First-principles data

Within rev-vdW-DF2, the band of the antisymmetric C-H stretch of CH3 bonded to Ga (4 modes per cell) at the reacting site after the step Hf-O-H* + GaMe3 → Hf-O-GaMe2* + CH4 (earlier: HfCl4 binds at O-H and loses Cl as HCl, then H2O replaces the grafted group's Cl with OH, releasing HCl (three times)) on hydroxylated α-cristobalite SiO2(101) (single silanols, 4.9 OH/nm²) (supercell cross-section 1.6 nm²) (remark: not checked against measurements; the product may have lower forms) is found to have an IR intensity per cell with the field normal to the surface of 9.3 km/mol.
Within rev-vdW-DF2//r2SCAN+rVV10, the etch step Cl2(g) → Cl (on the site's neighbour Si) + Cl (on the site's own Si), with the surface's Si-Si parted (the first reaction of Cl2 near the Si-Si back bond of (*O)(*Si)(*SiCl)SiCl; O inserted in one of its back bonds) on chlorine-passivated Si(100)-2×1 surface with one chlorine atom on each dimer atom (supercell cross-section 1.18 nm²) (remark: not checked against measurements) is found to have an initial-state adsorption energy E_ad (negative for binding) of -0.21 eV and an E_rxn (product minus isolated reactants) of -2.20 eV.
Ti substitutional for Si at the C11b MoSi2 (211) twin boundary (solute swapped for a Si atom 2.0 Å from the plane of the boundary, one per 0.85 nm² of boundary area) was studied in r²SCAN (remark: not checked against measurements), where its E_seg vs. substitutional solute in bulk MoSi2 (E_seg < 0: segregation favored) equals -0.37 eV.
free-standing h-BN monolayer with one B vacancy and one Ta adatom, at 4% biaxial tensile strain was studied in r2SCAN+rVV10 (remark: not checked against measurements; assumes that the spin changes freely; leaving the opening costs more), where its ΔE‡ for passage through the sheet, relative to the landing site equals 0.24 eV.
As on Al's site in GaAl3P4 (space group P-43m) (an ordered alloy, with the pure elements as reservoirs) was studied in HSE06 (remark: not checked against measurements), where its defect formation energy with E_F halfway between the VBM and CBM equals 3.06 eV, its defect charge state q (E_F at midgap) equals 1 e, its defect formation energy at the valence band maximum (q = +2) equals 0.92 eV, its defect formation energy at the valence band maximum (q = +1) equals 1.91 eV and its defect formation energy at the valence band maximum (q = 0) equals 3.35 eV.
A surface Hf atom (bonded to 6 O, and to F of the adsorbate; 1.6 Å below the adsorbate-free surface's top heavy atom) beside intact adsorbed SiMe3F on hydroxylated m-HfO2(-111) slab with 2.3 singly coordinated and 2.3 bridge-bonded OH groups per nm² of surface (coverage 0.76 × 10¹⁴ cm⁻²) was studied in PBEsol ΔSCF on r2SCAN+rVV10 geometries (remark: its lab check passed, but had no case like this; at best metastable, as a reacted form is lower; less sure for a transition metal in a compound), where its Hf 4f7/2 binding energy shift relative to the substrate peak equals 0.34 eV.
Within r2SCAN+rVV10, an isolated GaN(0001) slab of 3 cation planes built from the P6_3mc wurtzite phase (2×2 in-plane supercell, A = 35 Å², 3 OH⁻ added to the positive termination and an equal number of H⁺ to the negative one) (remark: not checked against measurements) is found to have a surface stress component parallel to the 6.37 Å lattice vector (positive = tensile) of 1.84 N/m, a surface stress τ transverse to the 6.37 Å unit-cell edge (τ > 0 tensile) of 1.32 N/m and a magnitude of the surface stress f_xy (x along the 6.37 Å cell edge) of 0.01 N/m.
Within DD-PBE0, a-InGaZnO4 with interstitial O (at a site where it rests at charge 0 as a peroxide ion, with O bonded to Ga at 1.98 Å, Zn at 2.23 Å, In at 2.25 Å, and O bonded to Ga at 1.97 Å, Zn at 2.43 Å, Fermi level at the conduction band minimum, against ½O2) (remark: a learned potential made the glass; not checked against measurements, and a related check on crystals missed; a single hole may be bound too weakly; one site in one model) is found to have a formation energy of the defect in the -1 charge state of -0.47 eV.